Calculations on CoRuO2(BO3) [P21, #4] with r²SCAN+U yield a calculated band gap of 0.0 eV.
Calculations on MgSO3·5H2O [P1, #1] with DFT-HSE06 yield a calculated band gap of 6.5 eV.
With r²SCAN0, we obtain for Li3AlF6 (lithium aluminum fluoride) [Pna21, #33] a calculated band gap of 12.2 eV.
Calculations on PdTi3O8 [P2/m] with DFT-HSE06 yield a calculated band gap of 1.6 eV.
Calculations on ScPdAs (scandium palladium arsenide) [F-43m, #216] with DFT-HSE06 yield a calculated band gap of 0.8 eV.
Calculations on ZrWO4 (zirconium tungsten oxide) [C2/c, #15] with DFT-r2SCAN yield a calculated band gap of 0.0 eV.
Calculations on SrAuSF [Cmme, #67] with DFT-HSE06 yield a calculated band gap of 1.9 eV.
Calculations on Ni5ZrO4(BO3)2 [Pmc21, #26] with DFT-HSE06 yield a calculated band gap of 3.1 eV.
With DFT-r2SCAN, we obtain for W4Si3 (tungsten silicide) [I-43d, #220] a calculated band gap of 0.0 eV.
With DFT-r2SCAN, we obtain for Lu2MgSnO6 (lutetium magnesium tin oxide) [P21/c, #14] a calculated band gap of 4.8 eV.
With r²SCAN+rVV10, we obtain for VOSe [P2/m] a calculated band gap of 0.0 eV.
With r²SCAN+rVV10, we obtain for rock salt ScP a calculated band gap of 0.0 eV. When it is measured, the band gap is 1.1 eV.